Simulation summary

## Cu5InTe (copper indium telluride) (space group P4/mmm)
r2SCAN meta-GGA results
D(E) averaged from about 0.2 eV below to about 0.2 eV above E_F: 0.260 states/eV per atom

## TiSn2Se6 (titanium tin selenide) (space group C2/m), -3% (001) biaxial strain
r²SCAN+rVV10 results
D(E) averaged from about 0.2 eV below to about 0.2 eV above E_F: 0.189 states/eV per atom

## Nb2VRh (space group P4/mmm)
SG4 results
D(E) averaged from about 0.2 eV below to about 0.2 eV above E_F: 0.891 states/eV per atom
mean magnitude of the group velocity on the Fermi surface: 2.976 10⁵ m/s

## Ca-In-Al compound CaInAl (space group P-62m)
rev-vdW-DF2 results
remark: doubtful
D(E) averaged from about 0.2 eV below to about 0.2 eV above E_F: 0.386 states/eV per atom

## Li-Pt compound Li5Pt (space group P-62m)
r2SCAN meta-GGA results
D(E) averaged from about 0.2 eV below to about 0.2 eV above E_F: 0.266 states/eV per atom

## SrRhGa (space group P4/nmm), -0.75% biaxial strain in the (001) plane
r2SCAN meta-GGA results
D(E) averaged from about 0.2 eV below to about 0.2 eV above E_F: 0.255 states/eV per atom
strain-induced change in total energy: 1.042 meV atom⁻¹
mean in-plane stress σ_∥ (positive = tensile): -0.947 GPa

## NbZnI4 (niobium zinc iodide) (space group C2/m)
HSE06+D3(BJ) results
D(E) averaged from about 0.2 eV below to about 0.2 eV above E_F: 0.484 states/eV per atom

## SrO4 (space group C2/c)
OFR2 results
D(E) averaged from about 0.2 eV below to about 0.2 eV above E_F: 1.037 states/eV per atom

## MoFe2ScN (molybdenum iron scandium nitride) (space group P4/mmm), constrained to the MoFe2GaN lattice
DFT (PBEsol) results
D(E) averaged from about 0.2 eV below to about 0.2 eV above E_F: 1.176 states/eV per atom
spin polarization near E_F: -11.96 %
largest atomic spin magnetic moment: 0.176 Bohr magnetons

## ZrTa2Si2 (zirconium tantalum silicide) (space group P4/mbm)
HSE06 hybrid DFT results
D(E) averaged from about 0.2 eV below to about 0.2 eV above E_F: 0.170 states/eV per atom
G_VRH: 132.1 GPa
Hill-averaged Young's modulus: 324.3 GPa
second-order elastic constant C11: 395.8 GPa
second-order elastic constant C12: 89.91 GPa
second-order elastic constant C13: 120.7 GPa

## Ga2Al2N3P (space group P3m1)
MGGAC results
D(E) averaged from about 0.2 eV below to about 0.2 eV above E_F: 0.037 states/eV per atom

## Mg-Sc-Pd compound MgSc3Pd2 (space group P4/mmm)
MS1 results
D(E) averaged from about 0.2 eV below to about 0.2 eV above E_F: 0.654 states/eV per atom

## 1T-VTe2 (space group P-3m1), +2.25% shear strain between [1-100] and [11-20]
rVV10 results
D(E) averaged from about 0.2 eV below to about 0.2 eV above E_F: 0.806 states/eV per atom
mean magnitude of the group velocity on the Fermi surface: 2.030 10⁵ m/s
spin polarization near E_F: 71.58 %
largest atomic spin magnetic moment: 1.358 Bohr magnetons
strain-induced change in total energy: 0.079 meV atom⁻¹
σ_shear: 0.186 GPa

## Ni2Te (nickel telluride) (space group Cmcm), +1.5% (010) biaxial strain
DFT-LDA results
D(E) averaged from about 0.2 eV below to about 0.2 eV above E_F: 1.065 states/eV per atom
strain-induced change in total energy: 2.518 meV atom⁻¹
mean in-plane stress σ_∥ (positive = tensile): 1.551 GPa

## NbSnPtS6 (space group P3m1)
r²SCAN-L results
D(E) averaged from about 0.2 eV below to about 0.2 eV above E_F: 0.273 states/eV per atom

## VTaP2 (vanadium tantalum phosphide) (space group Pmc2_1)
optB88-vdW results
D(E) averaged from about 0.2 eV below to about 0.2 eV above E_F: 0.487 states/eV per atom

## Au-Ag-Bi-In compound Au2AgBi3In2 (space group C222)
DFT (PBEsol) results
D(E) averaged from about 0.2 eV below to about 0.2 eV above E_F: 0.381 states/eV per atom

## Ti2Fe (space group Cmcm)
DFT-LDA results
D(E) averaged from about 0.2 eV below to about 0.2 eV above E_F: 0.776 states/eV per atom

## Au2SnInSb (gold tin indium antimonide) (space group P3m1)
SG4 results
D(E) averaged from about 0.2 eV below to about 0.2 eV above E_F: 0.430 states/eV per atom

## Ti2B (titanium boride) (space group R-3m)
PBEsol+U results
D(E) averaged from about 0.2 eV below to about 0.2 eV above E_F: 0.916 states/eV per atom
mean magnitude of the group velocity on the Fermi surface: 2.358 10⁵ m/s

## YAu2 (space group I4/mmm)
DFT-LDA results
D(E) averaged from about 0.2 eV below to about 0.2 eV above E_F: 0.351 states/eV per atom
mean magnitude of the group velocity on the Fermi surface: 6.711 10⁵ m/s
G_VRH: 45.95 GPa
Hill-averaged Young's modulus: 123.1 GPa
second-order elastic constant C11: 155.0 GPa
second-order elastic constant C12: 112.2 GPa

## Ir-Ag-Cu-Al compound IrAg2CuAl4 (space group P3m1), under uniaxial strain of -1.6% in the [11-20] direction
r2SCAN meta-GGA results
D(E) averaged from about 0.2 eV below to about 0.2 eV above E_F: 0.219 states/eV per atom
strain-induced change in total energy: 1.682 meV atom⁻¹
uniaxial normal stress (compression negative): -2.092 GPa

## Mg-Sc-In compound Mg2ScIn (space group P4/mmm)
DFT (PBEsol) results
D(E) averaged from about 0.2 eV below to about 0.2 eV above E_F: 0.564 states/eV per atom
mean magnitude of the group velocity on the Fermi surface: 5.488 10⁵ m/s
G_VRH: 27.96 GPa
Hill-averaged Young's modulus: 71.91 GPa
second-order elastic constant C11: 76.07 GPa
second-order elastic constant C12: 65.61 GPa

## ZnSiAs2 (space group R3m), +1% (11-20) biaxial strain
WC results
D(E) averaged from about 0.2 eV below to about 0.2 eV above E_F: 0.150 states/eV per atom
mean magnitude of the group velocity on the Fermi surface: 4.264 10⁵ m/s